DFT results

[hybrid DFT (HSE06)] monoclinic gallium sesquioxide, pair made of a Ge dopant on a Ga site and a Mg dopant on a Ga site (Ge_Ga–Mg_Ga), charge +1, spin 1/2, on the Ga site with 4 O at a mean 1.84 Å and the Ga site with 6 O at a mean 2.00 Å, about C1 symmetry, nucleus: Mg with 6 O at 1.99 to 2.11 Å, part of the defect, 2.1 Å from the atom with the most spin (remark: the isotropic part lacks core polarization): smallest-magnitude principal value of the ²⁵Mg hyperfine tensor = 1.05 MHz, ²⁵Mg A-tensor eigenvalue ranked second by absolute value = 1.65 MHz, largest-magnitude ²⁵Mg A-tensor eigenvalue = 1.71 MHz
[hybrid DFT (HSE06)] rock-salt magnesium monoxide, pair made of an Al dopant on a Mg site and a B dopant on a Mg site (Al_Mg–B_Mg), charge +1, spin 1/2, about Cs symmetry, nucleus: Mg with 6 O at 2.04 to 2.12 Å and 1 B at 2.53 Å, 2.53 Å from the atom with the most spin (remark: the isotropic part lacks core polarization): smallest-magnitude principal value of the ²⁵Mg hyperfine tensor = -3.80 MHz, ²⁵Mg A-tensor eigenvalue ranked second by absolute value = -3.86 MHz, largest-magnitude ²⁵Mg A-tensor eigenvalue = -4.29 MHz
[hybrid DFT (HSE06)] hafnium zirconate (#7), pair made of a Mg dopant on a Hf site and an Y dopant on a Hf site (Mg_Hf–Y_Hf), polar orthorhombic phase, Hf and Zr in alternate (001) planes, charge 0, spin 1/2, about C1 symmetry, nucleus: Mg with 6 O at 1.98 to 2.32 Å, part of the defect, 3.04 Å from the atom with the most spin (remark: a lower, rearranged state exists; the isotropic part lacks core polarization): smallest-magnitude principal value of the ²⁵Mg hyperfine tensor = 0.13 MHz, ²⁵Mg A-tensor eigenvalue ranked second by absolute value = 0.49 MHz, largest-magnitude ²⁵Mg A-tensor eigenvalue = 0.50 MHz
[hybrid DFT (HSE06)] 4H-carborundum, pair made of a B dopant on a Si site and a Mg dopant on a Si site (B_Si–Mg_Si), 4H polytype, charge -2, spin 1/2, on the quasi-cubic site of Si and the quasi-cubic site of Si, about C1 symmetry, nucleus: Mg with 4 C at 2.07 to 2.20 Å, part of the defect, 2.2 Å from the atom with the most spin (remark: the isotropic part lacks core polarization): smallest-magnitude principal value of the ²⁵Mg hyperfine tensor = 3.05 MHz, ²⁵Mg A-tensor eigenvalue ranked second by absolute value = 3.07 MHz, largest-magnitude ²⁵Mg A-tensor eigenvalue = -7.30 MHz